Task: estimate the r²SCAN molecular dynamics result for one impact of a neutral 6.8 eV Xe atom on clean Pt(111) surface (30° off-normal incidence, aimed along a line 1.53 Å from one top-layer Pt atom and 1.72 Å from another, substrate temperature 0 K) (remark: not checked against measurements; one trajectory, not a mean).
Answer: Xe kinetic energy after reflection 2.85 eV, Xe energy retention on reflection 41.9 %, polar exit angle θf of scattered Xe, measured from the normal 50 deg and deflection angle of the reflected Xe from its incoming direction 100 deg